Computed values

LaPdSi (No. 187)
functional: PBEsol
logarithmic average phonon frequency ω_log: 11.8 meV
London penetration depth λL in the clean limit: 66 nm
intrinsic coherence length ξ0: 37 nm
Fermi-surface variation of the superconducting energy gap Δ: 41 %
electron–phonon coupling constant times mean square phonon energy: 235 meV²